Computed values

1. orthorhombic Pb4Sn3S7 (Imm2, No. 44), neutral V_Pb center (site 3 of 4), calculated in a cell of 28 atoms: r2SCAN theoretical width of the largest electronic gap close to EF 0.419 eV, theoretical ε(lowest unoccupied) − ε(highest occupied) 0.419 eV
2. (11-20) hexagonal Ti4AlC2S surface (P-6m2, No. 187), 4.7 Å thick: GAM E_vac − EF 3.9 eV
3. monoclinic Ti6C5F (C2/m, No. 12), neutral V_C center (site 2 of 3), 36 atoms per supercell, pure elements as reference: MACE-MPA-0 (machine-learned potential) E_f 1.8 eV
4. hexagonal MgSn5 (P-62m, No. 189): HSE06 DOS within ~0.2 eV of EF 0.458 states/eV per atom
5. tetragonal In5S8 (I-4m2, No. 119), Al_In center (4-fold site), 1 of 10 replaced: PET-OMAD-S (machine-learned potential) substitutional energy -0.9 eV
6. cubic Ir7Pt (Fm-3m, No. 225), neutral V_Ir center (next to 12 Ir), 32-atom supercell, Ir-rich conditions: LDA E_f 2.1 eV
7. rhombohedral CdHg3Se3S (R3m, No. 160): r2SCAN+D4 (remark: doubtful: it includes the strain energy of another functional's geometry) formation enthalpy -0.4 eV per atom
8. (010) monoclinic Y6GaTe5 surface (C2/m, No. 12), 6.4 Å thick: r2SCAN+D3(BJ)-ATM E_vac − EF 3.0 eV
9. (110) cubic ZrAuIn surface (F-43m, No. 216), 6.8 Å thick: r2SCAN+SOC E_vac − EF 4.2 eV
10. Ta3W3Mo2 (Amm2): r2SCAN a 4.526 Å, unit-cell edge length b 9.081 Å, lattice parameter c 6.409 Å
11. GdNiO3 (Pnma), N substituting for O (4-fold site), 1 in 24: HSE06 (remark: doubtful) net μ_spin per cell 63 μB
12. Ta4MoSSe9 (R3m), neutral S-on-Se antisite (site 1 of 9), 45-atom cell: HSE12s DOS within ~0.4 eV of EF 0.459 states/eV per atom
13. triclinic C3NH5Br (P-1, No. 2), ultrathin sheet, 2 layers thick: r2SCAN+D3(BJ) (remark: doubtful) directionally averaged hole effective mass (harmonic mean) 6.673 m₀
14. monoclinic ZrTi2Pt2NiGe3 (Cm, No. 8): HSE06 theoretical bandgap energy 1.0 eV
15. Hf2TiNbN4 (R3m), (11-20) surface, 7.8 Å film: r2SCAN specific surface energy 2.6 J/m2
16. Ba2MgAsSb, film, in (100) orientation,, ≈10-Å-thick layer, indices in the ordered crystal's lattice basis: HSE06 theoretical minimum direct energy gap 1.264 eV
17. VCrPt6 (P4/mmm): PBEsol crystallographic density Dx 18.32 g/cm^3, mean nearest-neighbor separation 2.717 Å, mean bond length at the V site for 12-fold coordination 2.723 Å, mean bond length at the Cr site for 12-fold coordination 2.742 Å
18. Ti6Ga2C (Fm-3m), (111) surface, 4.7 Å film: HSE06 theoretical bandgap energy 0.0 eV
19. Sc3Pt2, film, in (10-10) orientation,, around 12 angstroms thick, outermost platinum swapped out for nickel: LDA E_vac − EF 3.8 eV
20. MgCdZn2TeSe3 (Pm): r2SCAN0 (remark: doubtful: it includes the strain energy of another functional's geometry) enthalpy of mixing ΔH_mix from the R3m end members MgCdZn2Te4 and MgCdZn2Se4 38.09 meV atom⁻¹
21. orthorhombic RbKAuSb (Amm2, No. 38), Si_Sb center (10-fold site), 1 of 8 replaced: r2SCAN+D3(BJ) substitutional energy 1.8 eV
22. orthorhombic InGa2Al5N8 (Pmm2, No. 25), neutral V_Al center (site 3 of 4), calculated in a cell of 32 atoms: PBEsol (remark: doubtful) net μ_spin per cell 0.177 μB, largest local magnetic moment (spin contribution) 0.022 μB
23. hexagonal RbZnP (P-6m2, No. 187), Te_P center, 1 of 12 replaced: r2SCAN+D3(BJ) theoretical width of the largest electronic gap close to EF 1.215 eV, theoretical ε(lowest unoccupied) − ε(highest occupied) 0.000 eV
24. (11-20) rhombohedral Zr2GaC surface (R-3m, No. 166), 4.9 Å thick: LDA E_vac − EF 3.6 eV
25. (110) tetragonal WCr4 surface (I4/m, No. 87), 13.7 Å thick: HSE06 DOS within ~0.2 eV of EF 0.442 states/eV per atom
26. orthorhombic Zr2CoSi (Pmc2_1, No. 26): r2SCAN a 3.781 Å, unit-cell edge length b 5.331 Å, lattice parameter c 6.842 Å
27. tetragonal MgY2 (P4/mmm, No. 123), Zr_Y center (13-fold site), 1 of 16 replaced: optPBE-vdW DOS within ~0.4 eV of EF 1.268 states/eV per atom
28. monoclinic NbNi2Te2Se (P2_1/m, No. 11), ultrathin sheet, 2 layers thick: HSE03+SOC E_vac − EF 4.9 eV
29. Co3Ga2Ge2 (Immm), Rh substituting for Co (8-fold site), 16.7% Rh: r2SCAN DOS within ~0.4 eV of EF 0.389 states/eV per atom, degree of spin polarisation around EF -5.38 %, net μ_spin per cell 3.067 μB, largest local magnetic moment (spin contribution) 0.819 μB
30. TiCoNi2Al2 (Cmmm): HSE06 (remark: doubtful: it includes the strain energy of another functional's geometry) formation enthalpy -0.5 eV per atom
31. orthorhombic Cd2Hg2STe3 (Pmm2, No. 25), Se_Te center (site 1 of 3), 1 of 12 replaced: HSE06 theoretical width of the largest electronic gap close to EF 0.588 eV, theoretical ε(lowest unoccupied) − ε(highest occupied) 0.588 eV
32. CuAlTe2 (I-42d), Cd substituting for Cu, 1 in 8: OFR2 (remark: doubtful: it includes the strain energy of another functional's geometry) substitutional energy 1.1 eV